Simulation summary

tetragonal MgIr2Si2 (I4/mmm) | DFT (r2SCAN) | Drude plasma energy ħΩ_p: 5.74 eV | rms band velocity at the Fermi level: 7.46 ×10⁵ m/s | resistivity–mean free path product (ρλ): 11.7 ×10⁻¹⁶ Ω m² | minimum plasma frequency: 3.50 eV | maximum Drude plasma frequency: 6.58 eV | ρ_0λ along the best axis: 9.04 ×10⁻¹⁶ Ω m²
monoclinic Y2RhGa2 (C2/m) | DFT (r2SCAN) | Drude plasma energy ħΩ_p: 2.73 eV | rms band velocity at the Fermi level: 3.65 ×10⁵ m/s | resistivity–mean free path product (ρλ): 25.6 ×10⁻¹⁶ Ω m² | minimum plasma frequency: 1.65 eV | maximum Drude plasma frequency: 3.66 eV | ρ_0λ along the best axis: 14.8 ×10⁻¹⁶ Ω m²